diamond cubic Si (Fd-3m), interstitial Zr, charge +1, spin 3/2, about Td symmetry, nucleus: Si with 4 Si at 2.32 to 2.35 Å, 4.84 Å from the atom with the most spin, mean of 4 alike by HSE06 (remark: the isotropic part lacks core polarization) => ²⁹Si principal hyperfine coupling constant (smallest in magnitude) -8.71 MHz, median-magnitude eigenvalue of A(²⁹Si) -8.71 MHz, ²⁹Si HF tensor principal value A_ii (largest in magnitude) -9.86 MHz
4H-silicon carbide, vacancy-vacancy pair (V_Si–V_C), 4H polytype, charge 0, spin 1, on the hexagonal site of Si and the quasi-cubic site of C, about Cs symmetry, nucleus: Si with 4 C at 1.83 to 1.90 Å, 1.83 Å from the atom with the most spin by HSE06 (remark: the ground state is unsure; the isotropic part lacks core polarization) => ²⁹Si principal hyperfine coupling constant (smallest in magnitude) 10.2 MHz, median-magnitude eigenvalue of A(²⁹Si) 11.3 MHz, ²⁹Si HF tensor principal value A_ii (largest in magnitude) 12.3 MHz